DFT results

| compound | space group | case | method | remark | substitution energy [eV] |
|---|---|---|---|---|---|
| RuAl2 | I4/mmm | Ag substituting for Ru, 1 in 16 | r2SCAN meta-GGA | - | 2.8 |
| In₂Al₃BAs₆ | Cm, No. 8 | substitutional germanium on the indium site (site 2 of 2), 1 in 6 | DFT-LDA | doubtful: it includes the strain energy of another functional's geometry | 0.7 |
| Ti₅V₂C₃ | R-3m, No. 166 | substitutional boron on the carbon site (site 1 of 2), 1 in 12 | BEEF-vdW | doubtful: it includes the strain energy of another functional's geometry | 1.3 |
| SbPbF₇ | P-1, No. 2 | substitutional tin on the lead site, 1 in 4 | rVV10 | - | 0.3 |